[r2SCAN] SiC (carborundum) (F-43m), under [110] uniaxial compressive stress (remark: past the first instability in r2SCAN): bond distance r_Si–C (bond stretched most by the load, compressive strain 14%) = 1.859 Å, bond distance r_Si–C (bond stretched most by the load, compressive strain 16%) = 1.852 Å, bond distance r_Si–C (bond stretched most by the load, compressive strain 18%) = 1.846 Å, bond distance r_Si–C (bond stretched most by the load, compressive strain 20%) = 1.842 Å, bond distance r_Si–C (bond stretched most by the load, compressive strain 20.8%) = 1.842 Å, bond distance r_Si–C (bond stretched most by the load, compressive strain 22%) = 1.843 Å